Calculated properties

Ag2WS4 (space group I-42m)
functional: r2SCAN+rVV10
occupation n_4d per Ag atom: 9.7
DOS-weighted average of E − E_VBM over occupied Ag 4d states: -3.91 eV
occupation n_5d per W atom: 4.7
occupation n_3p per S atom: 4.5
DOS-weighted average of E − E_VBM over occupied S 3p states: -3.10 eV